Computed values

An In atom (bonded to 6 O; to 5 O without the defect; 2.56 Å from the defect) at interstitial H (charge -1; as a hydroxyl; nearest metals Zn at 2.4 Å, Zn at 2.5 Å, In at 2.6 Å, In at 2.6 Å and In at 3.1 Å) in non-crystalline In–Ga–Zn oxide with [In]:[Ga]:[Zn] = 5:1:6 was studied in r²SCAN (remark: such values missed their lab check, which had only other elements; a learned potential made the glass; it may ionize in a larger cell; metals trap two of the electrons, and in HSE06 such forms are almost never as stable as charge +1; includes a lasting rearrangement of the glass), where its ¹¹⁵In NMR quadrupolar coupling parameter C_Q equals 104 MHz and its η (EFG) equals 0.81.
An In atom (bonded to 4 O; 3.54 Å from the defect) at an O vacancy (charge 0; the missing O was bonded to 1 In, 1 Ga and 2 Zn; nearest metals Ga at 1.6 Å, Zn at 1.8 Å, In at 2.2 Å, Zn at 2.6 Å and Ga at 3.5 Å) in InGaZnO4 (amorphous, low density, 5.53 g/cm³) was studied in r²SCAN (remark: such values missed their lab check, which had only other elements; a learned potential made the glass), where its ¹¹⁵In NMR quadrupolar coupling parameter C_Q equals -182 MHz and its η (EFG) equals 0.78.
An In atom (bonded to 6 O; 3.70 Å from the defect) at an O vacancy holding one H (charge -1; as H on metal; the missing O was bonded to 2 In and 1 Ga; nearest metals Ga at 1.7 Å, In at 2.1 Å, Zn at 2.7 Å, In at 3.4 Å and Zn at 3.5 Å) in non-crystalline In–Ga–Zn oxide with [In]:[Ga]:[Zn] = 4:2:3 was studied in HSE06 on r²SCAN geometries (remark: such values missed their lab check, which had only other elements; a learned potential made the glass; it may ionize in a larger cell; metals trap two of the electrons, and in HSE06 such forms are almost never as stable as charge +1; includes a lasting rearrangement of the glass), where its ¹¹⁵In NMR quadrupolar coupling parameter C_Q equals -168 MHz.
Within r²SCAN, an In atom (bonded to 5 O; 3.90 Å from the defect) at an O vacancy holding one H (charge +1; as H on metal; the missing O was bonded to 4 In; nearest metals In at 2.1 Å, In at 2.2 Å, In at 2.6 Å, In at 3.0 Å and In at 3.5 Å) in indium zinc oxide (amorphous, 2 In per 1 Zn) (remark: such values missed their lab check, which had only other elements; a learned potential made the glass) is found to have a ¹¹⁵In NMR quadrupolar coupling parameter C_Q of -113 MHz and a η (EFG) of 0.08.
An In atom (bonded to 6 O at 2.12 to 2.53 Å) in indium zinc oxide (amorphous, 5 In per 1 Zn) (quenched structure 1, no defects) was studied in HSE06 on r²SCAN geometries (remark: such values missed their lab check, which had only other elements; a learned potential made the glass), where its ¹¹⁵In NMR quadrupolar coupling parameter C_Q equals 285 MHz.
An In atom (bonded to 6 O at 2.16 to 2.36 Å) in non-crystalline In–Ga–Zn oxide with [In]:[Ga]:[Zn] = 1:1:4 (quenched structure 4, no defects) was studied in LAK on r²SCAN geometries (remark: such values missed their lab check, which had only other elements; a learned potential made the glass), where its ¹¹⁵In NMR quadrupolar coupling parameter C_Q equals 179 MHz.
An In atom (bonded to 5 O; 3.88 Å from the defect) at an O vacancy (charge 0; the missing O was bonded to 3 In and 1 Ga; nearest metals In at 1.5 Å, In at 1.9 Å, Ga at 2.4 Å, In at 2.8 Å and Zn at 3.2 Å) in non-crystalline In–Ga–Zn oxide with [In]:[Ga]:[Zn] = 2:1:1 was studied in LAK on r²SCAN geometries (remark: such values missed their lab check, which had only other elements; a learned potential made the glass; includes a lasting rearrangement of the glass), where its ¹¹⁵In NMR quadrupolar coupling parameter C_Q equals 216 MHz.
Within LAK on r²SCAN geometries, an In atom (bonded to 6 O at 2.08 to 2.24 Å) in non-crystalline In–Ga–Zn oxide with [In]:[Ga]:[Zn] = 2:1:2 (quenched structure 3, no defects) (remark: such values missed their lab check, which had only other elements; a learned potential made the glass) is found to have a ¹¹⁵In NMR quadrupolar coupling parameter C_Q of -146 MHz.
An In atom (bonded to 5 O; 3.55 Å from the defect) at an O vacancy holding one H (charge +1; as H on metal; the missing O was bonded to 2 In and 1 Zn; nearest metals In at 1.9 Å, In at 2.2 Å, Zn at 3.0 Å, Ga at 3.2 Å and In at 3.7 Å) in non-crystalline In–Ga–Zn oxide with [In]:[Ga]:[Zn] = 3:1:1 was studied in HSE06 on r²SCAN geometries (remark: such values missed their lab check, which had only other elements; a learned potential made the glass; includes a lasting rearrangement of the glass), where its ¹¹⁵In NMR quadrupolar coupling parameter C_Q equals 329 MHz.
An In atom (bonded to 5 O; to 4 O without the defect; 3.19 Å from the defect) at an O vacancy (charge 0; the missing O was bonded to 3 In; nearest metals In at 1.4 Å, In at 2.1 Å, In at 2.2 Å, In at 3.2 Å and In at 3.6 Å) in non-crystalline In–Ga–Zn oxide with [In]:[Ga]:[Zn] = 10:1:1 was studied in LAK on r²SCAN geometries (remark: such values missed their lab check, which had only other elements; a learned potential made the glass), where its ¹¹⁵In NMR quadrupolar coupling parameter C_Q equals 281 MHz.
An In atom (bonded to 5 O; to 6 O without the defect; 3.26 Å from the defect) at an O vacancy holding two H (charge 0; as two H on metals; the missing O was bonded to 3 In and 1 Zn; nearest metals In at 2.1 Å, Zn at 2.3 Å, In at 2.5 Å, In at 2.6 Å and Zn at 3.4 Å) in amorphous In-Ga-Zn oxide (In:Ga:Zn = 1:1:2) was studied in LAK on r²SCAN geometries (remark: such values missed their lab check, which had only other elements; a learned potential made the glass; includes a lasting rearrangement of the glass), where its ¹¹⁵In NMR quadrupolar coupling parameter C_Q equals -223 MHz.
An In atom (bonded to 5 O; to 6 O without the defect; 2.73 Å from the defect) at an O vacancy (charge +2; the missing O was bonded to 4 In; nearest metals In at 1.8 Å, In at 2.3 Å, In at 2.7 Å, In at 2.7 Å and In at 3.4 Å) in indium zinc oxide (amorphous, 1 In per 1 Zn) was studied in LAK on r²SCAN geometries (remark: such values missed their lab check, which had only other elements; a learned potential made the glass; the structure isn't a minimum in HSE06; includes a lasting rearrangement of the glass), where its ¹¹⁵In NMR quadrupolar coupling parameter C_Q equals 295 MHz.
Within HSE06 on r²SCAN geometries, an In atom (bonded to 5 O; 3.50 Å from the defect) at an O vacancy holding two H (charge +2; as one H on metal and a hydroxyl; the missing O was bonded to 1 In and 2 Ga; nearest metals Ga at 1.8 Å, Ga at 1.9 Å, In at 2.4 Å, Ga at 3.4 Å and In at 3.8 Å) in indium gallium oxide (amorphous, 1 In per 1 Ga) (remark: such values missed their lab check, which had only other elements; a learned potential made the glass) is found to have a ¹¹⁵In NMR quadrupolar coupling parameter C_Q of -161 MHz.
Within LAK on r²SCAN geometries, an In atom (bonded to 6 O; 3.75 Å from the defect) at an O vacancy holding one H (charge -1; as H on metal; the missing O was bonded to 3 In and 1 Zn; nearest metals Zn at 1.6 Å, In at 2.1 Å, In at 2.2 Å, In at 3.6 Å and In at 3.7 Å) in non-crystalline In–Ga–Zn oxide with [In]:[Ga]:[Zn] = 4:1:1 (remark: such values missed their lab check, which had only other elements; a learned potential made the glass; it may ionize in a larger cell; metals trap two of the electrons, and in HSE06 such forms are almost never as stable as charge +1; includes a lasting rearrangement of the glass) is found to have a ¹¹⁵In NMR quadrupolar coupling parameter C_Q of 179 MHz.
An In atom (bonded to 6 O at 2.10 to 2.42 Å) in indium gallium oxide (amorphous, 2 In per 1 Ga) (quenched structure 1, no defects) was studied in r²SCAN with semicore states (remark: such values missed their lab check, which had only other elements; a learned potential made the glass), where its ¹¹⁵In NMR quadrupolar coupling parameter C_Q equals 262 MHz.
Within HSE06 on r²SCAN geometries, an In atom (bonded to 5 O; 3.71 Å from the defect) at an O vacancy holding one H (charge +1; as H on metal; the missing O was bonded to 3 In; nearest metals In at 2.0 Å, In at 2.1 Å, In at 2.2 Å, In at 3.7 Å and In at 3.7 Å) in indium gallium oxide (amorphous, 3 In per 1 Ga) (remark: such values missed their lab check, which had only other elements; a learned potential made the glass) is found to have a ¹¹⁵In NMR quadrupolar coupling parameter C_Q of 157 MHz.
Within HSE06 on r²SCAN geometries, an In atom (bonded to 5 O and 1 H; to 6 O without the defect; 2.29 Å from the defect) at an O vacancy holding one H (charge -1; as H on metal; the missing O was bonded to 3 In and 1 Ga; nearest metals Ga at 2.0 Å, In at 2.3 Å, In at 2.3 Å, In at 2.8 Å and Zn at 3.5 Å) in non-crystalline In–Ga–Zn oxide with [In]:[Ga]:[Zn] = 3:2:1 (remark: such values missed their lab check, which had only other elements; a learned potential made the glass; it may ionize in a larger cell; metals trap two of the electrons, and in HSE06 such forms are almost never as stable as charge +1; includes a lasting rearrangement of the glass) is found to have a ¹¹⁵In NMR quadrupolar coupling parameter C_Q of 200 MHz.
An In atom (bonded to 5 O at 1.97 to 2.65 Å) in amorphous In-Ga-Zn oxide (In:Ga:Zn = 2:2:1) (defect-free, quenched sample 7) was studied in LAK on r²SCAN geometries (remark: such values missed their lab check, which had only other elements; a learned potential made the glass), where its ¹¹⁵In NMR quadrupolar coupling parameter C_Q equals -352 MHz.
Within r²SCAN, an In atom (neighbours O at 2.02, 2.10, 2.14 and 2.22 Å; H at 1.82 Å; nearest metal In at 3.23 Å; 1.82 Å from the defect) at interstitial H (charge -1; as H on metal; nearest metals In at 1.8 Å, In at 1.9 Å, In at 3.2 Å, In at 3.3 Å and In at 3.4 Å) in In2O3 with an amorphous structure (remark: such values missed their lab check, which had only other elements; a learned potential made the glass; usually not the lowest form at this charge; includes a lasting rearrangement of the glass) is found to have a ¹¹⁵In NMR quadrupolar coupling parameter C_Q of 281 MHz and a η (EFG) of 0.30.
An In atom (bonded to 5 O; 3.83 Å from the defect) at an O vacancy (charge 0; the missing O was bonded to 3 In and 1 Zn; nearest metals Zn at 1.6 Å, In at 2.0 Å, In at 2.2 Å, In at 2.4 Å and In at 3.6 Å) in non-crystalline In–Ga–Zn oxide with [In]:[Ga]:[Zn] = 5:1:3 was studied in r²SCAN (remark: such values missed their lab check, which had only other elements; a learned potential made the glass; it may ionize in a larger cell), where its ¹¹⁵In NMR quadrupolar coupling parameter C_Q equals 184 MHz and its η (EFG) equals 0.17.
Within r²SCAN, an In atom (bonded to 5 O; 3.36 Å from the defect) at an O vacancy holding one H (charge -1; as H on metal; the missing O was bonded to 2 In and 2 Ga; nearest metals Ga at 1.9 Å, Ga at 2.4 Å, In at 2.5 Å, In at 2.6 Å and In at 2.7 Å) in indium gallium oxide (amorphous, 1 In per 2 Ga) (remark: such values missed their lab check, which had only other elements; a learned potential made the glass; metals trap two of the electrons, and in HSE06 such forms are almost never as stable as charge +1) is found to have a ¹¹⁵In NMR quadrupolar coupling parameter C_Q of 293 MHz and a η (EFG) of 0.84.